{"formula": "LiMgYAg", "sg": "Pmm2, No. 25", "case": "2 + 2 superlattice", "xc": "DFT-r2SCAN", "density ρ [g/cc]": 4.370, "average distance from each atom to its closest neighbor [Å]": 2.992, "lattice parameter along the a axis [Å]": 4.816, "unit cell dimension b [Å]": 4.921, "c [Å]": 7.313, "mean bond length at the Mg site for 8-fold coordination [Å]": 3.059}
{"formula": "ordered YSi1.5Ge1.5", "sg": "C2/m, No. 12", "case": "2 + 2 superlattice", "xc": "DFT-r2SCAN", "density ρ [g/cc]": 5.017, "average distance from each atom to its closest neighbor [Å]": 2.537, "lattice parameter along the a axis [Å]": 21.06, "unit cell dimension b [Å]": 3.944, "c [Å]": 7.651, "lattice parameter β (conventional cell) [°]": 90.02}
{"formula": "ZrTaSiGe3", "sg": "Pmm2, No. 25", "case": "2 + 2 superlattice", "xc": "DFT-r2SCAN", "density ρ [g/cc]": 8.586, "average distance from each atom to its closest neighbor [Å]": 2.754, "lattice parameter along the a axis [Å]": 4.757, "unit cell dimension b [Å]": 4.759, "c [Å]": 17.71, "mean bond length at the Ta site for 10-fold coordination [Å]": 2.758}
{"formula": "Ag2CuNiIn4", "sg": "P-6m2, No. 187", "case": "1 + 1 superlattice", "xc": "DFT-r2SCAN", "density ρ [g/cc]": 8.820, "average distance from each atom to its closest neighbor [Å]": 2.761, "lattice parameter along the a axis [Å]": 3.165, "c [Å]": 17.30, "mean bond length at the Cu site for 6-fold coordination [Å]": 2.736, "mean bond length at the Ni site for 6-fold coordination [Å]": 2.640}
{"formula": "ordered RuPSe0.5S0.5", "sg": "Pc, No. 7", "case": "2 + 2 superlattice", "xc": "DFT-HSE06", "density ρ [g/cc]": 6.768, "average distance from each atom to its closest neighbor [Å]": 2.293, "lattice parameter along the a axis [Å]": 5.780, "unit cell dimension b [Å]": 5.831, "c [Å]": 5.863, "lattice parameter β (conventional cell) [°]": 111.3}
{"formula": "ordered Hf0.5Zr0.5NiSiGe", "sg": "Pmm2, No. 25", "case": "1 + 1 superlattice", "xc": "DFT-r2SCAN", "density ρ [g/cc]": 7.892, "average distance from each atom to its closest neighbor [Å]": 2.509, "lattice parameter along the a axis [Å]": 3.733, "unit cell dimension b [Å]": 3.734, "c [Å]": 8.884, "mean bond length at the Ge site for 4-fold coordination [Å]": 2.505}
{"formula": "Y6Ga2CN", "sg": "P4/mmm, No. 123", "case": "1 + 1 superlattice", "xc": "DFT-r2SCAN", "density ρ [g/cc]": 5.261, "average distance from each atom to its closest neighbor [Å]": 2.587, "lattice parameter along the a axis [Å]": 4.795, "c [Å]": 9.592, "mean bond length at the N site for 6-fold coordination [Å]": 2.394, "mean bond length at the C site for 6-fold coordination [Å]": 2.402}
{"formula": "ordered HfSi0.5Ge0.5O4", "sg": "I-4m2, No. 119", "case": "1 + 1 superlattice", "xc": "DFT-HSE06", "density ρ [g/cc]": 7.320, "average distance from each atom to its closest neighbor [Å]": 1.750, "lattice parameter along the a axis [Å]": 6.607, "c [Å]": 6.086, "mean bond length at the Si site for 4-fold coordination [Å]": 1.629, "mean bond length at the Ge site for 4-fold coordination [Å]": 1.728}
{"formula": "HfZr2Pt3", "sg": "Immm, No. 71", "xc": "DFT-r2SCAN", "density ρ [g/cc]": 13.83, "average distance from each atom to its closest neighbor [Å]": 2.741, "lattice parameter along the a axis [Å]": 3.615, "unit cell dimension b [Å]": 4.222, "c [Å]": 14.88, "mean bond length at the Pt site for 11-fold coordination [Å]": 2.971}
{"formula": "HfCrCu6", "sg": "P4/mmm, No. 123", "case": "1 + 1 superlattice", "xc": "DFT-PBEsol", "density ρ [g/cc]": 9.643, "average distance from each atom to its closest neighbor [Å]": 2.612, "lattice parameter along the a axis [Å]": 3.767, "c [Å]": 7.425, "mean bond length at the Cr site for 12-fold coordination [Å]": 2.618, "mean bond length at the Hf site for 12-fold coordination [Å]": 2.684}
{"formula": "TiSeS", "sg": "P-4m2", "case": "2 + 2 superlattice", "xc": "DFT-r2SCAN", "density ρ [g/cc]": 4.165, "average distance from each atom to its closest neighbor [Å]": 2.448, "lattice parameter along the a axis [Å]": 7.105, "c [Å]": 10.04, "mean bond length at the S site for 3-fold coordination [Å]": 2.434, "mean bond length at the Se site for 3-fold coordination [Å]": 2.556}
{"formula": "ZrV2Mn", "sg": "P4/mmm, No. 123", "xc": "DFT-r2SCAN", "density ρ [g/cc]": 6.968, "average distance from each atom to its closest neighbor [Å]": 2.584, "lattice parameter along the a axis [Å]": 2.917, "c [Å]": 6.948, "mean bond length at the V site for 13-fold coordination [Å]": 2.776}
{"formula": "Nb2SiB", "sg": "P6_3/mmc, No. 194", "xc": "DFT-r2SCAN", "density ρ [g/cc]": 6.435, "average distance from each atom to its closest neighbor [Å]": 2.369, "lattice parameter along the a axis [Å]": 3.282, "c [Å]": 12.43, "mean bond length at the B site for 6-fold coordination [Å]": 2.278}
{"formula": "zinc blende ZnSe", "sg": "F-43m, No. 216", "xc": "DFT-HSE06", "density ρ [g/cc]": 5.175, "average distance from each atom to its closest neighbor [Å]": 2.469, "lattice parameter along the a axis [Å]": 5.701, "mean bond length at the Se site for 4-fold coordination [Å]": 2.469, "measured": "density = 5.266 g/cm³ (cubic, 300 K), a = 5.667 Å (cubic)"}
{"formula": "Ni3Pd3Sn2", "sg": "Pmm2, No. 25", "case": "1 + 1 superlattice", "xc": "DFT-r2SCAN", "density ρ [g/cc]": 10.51, "average distance from each atom to its closest neighbor [Å]": 2.677, "lattice parameter along the a axis [Å]": 4.398, "unit cell dimension b [Å]": 5.606, "c [Å]": 4.698, "mean bond length at the Ni site for 12-fold coordination [Å]": 2.731}
{"formula": "YScAu2Cd2", "sg": "P4/mmm, No. 123", "case": "1 + 1 superlattice", "xc": "DFT-r2SCAN", "density ρ [g/cc]": 9.936, "average distance from each atom to its closest neighbor [Å]": 3.003, "lattice parameter along the a axis [Å]": 3.683, "c [Å]": 9.271, "mean bond length at the Sc site for 10-fold coordination [Å]": 3.019, "mean bond length at the Y site for 10-fold coordination [Å]": 3.081}
{"formula": "PdPtNi6", "sg": "P-3m1, No. 164", "case": "2 + 2 superlattice", "xc": "DFT-r2SCAN", "density ρ [g/cc]": 11.41, "average distance from each atom to its closest neighbor [Å]": 2.510, "lattice parameter along the a axis [Å]": 5.128, "c [Å]": 8.355, "mean bond length at the Pt site for 12-fold coordination [Å]": 2.571, "mean bond length at the Pd site for 12-fold coordination [Å]": 2.578}
{"formula": "NiIn2", "sg": "I4/mcm", "xc": "DFT-r2SCAN", "density ρ [g/cc]": 8.566, "average distance from each atom to its closest neighbor [Å]": 2.703, "lattice parameter along the a axis [Å]": 6.317, "c [Å]": 5.603, "mean bond length at the Ni site for 10-fold coordination [Å]": 2.723}
{"formula": "Rh6IrPt", "sg": "P4/nmm, No. 129", "case": "2 + 2 superlattice", "xc": "DFT-r2SCAN", "density ρ [g/cc]": 14.88, "average distance from each atom to its closest neighbor [Å]": 2.689, "lattice parameter along the a axis [Å]": 3.828, "c [Å]": 15.30, "mean bond length at the Pt site for 12-fold coordination [Å]": 2.717, "mean bond length at the Ir site for 12-fold coordination [Å]": 2.696}
{"formula": "AgAuCu2Co2Sn2", "sg": "Pmmm, No. 47", "case": "2 + 2 superlattice", "xc": "DFT-r2SCAN", "density ρ [g/cc]": 10.58, "average distance from each atom to its closest neighbor [Å]": 2.695, "lattice parameter along the a axis [Å]": 4.125, "unit cell dimension b [Å]": 4.277, "c [Å]": 14.00, "mean bond length at the Ag site for 12-fold coordination [Å]": 2.812}
{"formula": "TaMoVCrC2", "sg": "Pm, No. 6", "case": "1 + 1 superlattice", "xc": "DFT-r2SCAN", "density ρ [g/cc]": 9.554, "average distance from each atom to its closest neighbor [Å]": 2.038, "lattice parameter along the a axis [Å]": 4.638, "unit cell dimension b [Å]": 2.963, "c [Å]": 5.119, "lattice parameter β (conventional cell) [°]": 93.89}
{"formula": "CdTiAl2", "sg": "P4/mmm, No. 123", "xc": "DFT-r2SCAN", "density ρ [g/cc]": 5.302, "average distance from each atom to its closest neighbor [Å]": 2.858, "lattice parameter along the a axis [Å]": 4.108, "c [Å]": 3.976, "mean bond length at the Al site for 12-fold coordination [Å]": 2.874}
{"formula": "In2Ag3Au3Sb2", "sg": "Pmm2, No. 25", "case": "1 + 1 superlattice", "xc": "DFT-r2SCAN", "density ρ [g/cc]": 10.82, "average distance from each atom to its closest neighbor [Å]": 2.858, "lattice parameter along the a axis [Å]": 3.711, "unit cell dimension b [Å]": 5.792, "c [Å]": 9.910, "mean bond length at the Au site for 9-fold coordination [Å]": 2.927}
{"formula": "ordered CsSn0.5Ge0.5ClBr2", "sg": "Cm, No. 8", "case": "1 + 1 superlattice", "xc": "DFT-PBEsol", "density ρ [g/cc]": 4.048, "average distance from each atom to its closest neighbor [Å]": 2.869, "lattice parameter along the a axis [Å]": 8.056, "unit cell dimension b [Å]": 7.998, "c [Å]": 10.79, "lattice parameter β (conventional cell) [°]": 90.28}